DFT results

- wurtzite ZnO (space group P6₃mc, #186), chromium replacing zinc (Cr_{Zn}), defect charge +2, spin moment 2 μB, concentration 1·10²⁰ cm⁻³, neglecting scattering by free electrons and holes: HSE06 (partly with r2SCAN force constants) + T-matrix and Boltzmann transport (remark: the same calculation in r2SCAN missed its lab check on dopants that give free carriers; leaves out scattering by the defect's spin or reorientation; the longest shear waves are probably too slow) mean phonon-defect scattering rate from the mass change alone (0.5 THz) 0.00045 ns⁻¹, mean phonon-defect scattering rate from the mass change alone (1 THz) 0.0068 ns⁻¹
- CH2CH2I adsorbed on Ru(0001) precovered with 11.8 F per nm², 1.02 nm² cell: rev-vdW-DF2 shortest bond from adsorbate C to surface Ru 2.17 Å, shortest bond from adsorbate I to surface Ru 2.70 Å, longest C-H bond length within the adsorbate 1.10 Å, C-C bond length within the adsorbate 1.49 Å, C-I bond length within the adsorbate 2.18 Å